Calculated properties

[PBE] orthorhombic In2AlP2Sb (010) surface (No. 44), film thickness 8.5 Å (remark: doubtful: it includes the strain energy of another functional's geometry): surface energy = 0.54 J/m²
[MACE-MPA-0 (machine-learned potential)] trigonal GaAlAsSb (11-20) surface (No. 156), film thickness 6.3 Å: surface energy = 0.42 J/m²
[SevenNet-0 (machine-learned potential)] MoSi2-type CuZr2 (001) surface, film thickness 5.5 Å: surface energy = 1.83 J/m²
[MACE-MPA-0 (machine-learned potential)] chalcopyrite CuGaSe2 (I-42d), (110) surface, 9.9 Å film: surface energy = 0.37 J/m²
[r²SCAN] orthorhombic TiW2 (010) surface (No. 65), film thickness 6.7 Å: surface energy = 2.91 J/m²
[PBEsol+U+D3] AgCu3O2 (Cmce), (110) surface, 8.8 Å film (remark: doubtful: it includes the strain energy of another functional's geometry): surface energy = 1.50 J/m²
[MACE-MPA-0 (machine-learned potential)] hexagonal LaNiSnH2 (11-20) surface (No. 194), film thickness 4.4 Å: surface energy = 0.95 J/m²
[PET-OMAD-S (machine-learned potential)] cubic CaLaCd2 (110) surface (No. 225), film thickness 5.4 Å: surface energy = 0.64 J/m²
[PET-OMat-S (machine-learned potential)] MgSiN2 (R-3m), (10-10) surface, 5.7 Å film: surface energy = 3.20 J/m²
[LDA] tetragonal CaZnBiF (100) surface (No. 129), film thickness 6.3 Å: surface energy = 0.62 J/m²
[r²SCAN] ferrite (iron), (001) surface, film thickness 14.2 Å (remark: doubtful: it includes the strain energy of another functional's geometry): surface energy = 2.29 J/m²; vs expt.: Fe (Im-3m): mean surface energy 2 J/m²
[PBEsol] monoclinic Ni3Sn4 (001) surface (No. 12), film thickness 5.0 Å: surface energy = 1.02 J/m²
[r²SCAN] hexagonal La2Ni2I (11-20) surface (No. 187), film thickness 6.1 Å (remark: doubtful: it includes the strain energy of another functional's geometry): surface energy = 0.94 J/m²
[EAM (force field)] rhombohedral Fe4Co (10-11) surface (No. 166), film thickness 6.2 Å: surface energy = 1.68 J/m²
[PBEsol] CsCl-type MgAu (110) surface, film thickness 4.6 Å: surface energy = 0.97 J/m²
[WC] Pt2Mo-type VNi2 (001) surface, film thickness 11.3 Å (remark: doubtful: it includes the strain energy of another functional's geometry): surface energy = 3.05 J/m²
[MACE-MPA-0+D3(BJ) (machine-learned potential)] rhombohedral Al2CTe (11-20) surface (No. 160), film thickness 5.4 Å: surface energy = 0.86 J/m²
[LDA] triclinic Li9Al4 (100) surface (No. 2), film thickness 4.3 Å (remark: doubtful: it includes the strain energy of another functional's geometry): surface energy = 0.96 J/m²
[PET-OMat-S (machine-learned potential)] B27 titanium monosilicide (001) surface, film thickness 10.0 Å: surface energy = 2.31 J/m²
[PBEsol] monoclinic SnGeTe2 (010) surface (No. 8), film thickness 8.6 Å: surface energy = 0.32 J/m²
[WC] cubic SrPtSi (001) surface (No. 198), film thickness 9.7 Å (remark: doubtful: it includes the strain energy of another functional's geometry): surface energy = 1.39 J/m²
[bond-order (force field)] wurtzite CdTe (P63mc), (10-10) surface, 16.2 Å film: surface energy = 0.49 J/m²
[PBEsol] WSnO4 (Cmmm), (100) surface, 10.2 Å film: surface energy = 1.19 J/m²
[optB88-vdW] monoclinic TaNb3AsP3 (010) surface (No. 8), film thickness 8.4 Å (remark: doubtful: it includes the strain energy of another functional's geometry): surface energy = 2.72 J/m²